DFT results

## Ag7Al in C2/m, neutral Ag vacancy (next to 12 Ag), 32-atom cell
PBEsol results
density of states within about 0.4 eV of the Fermi level: 0.292 states/eV per atom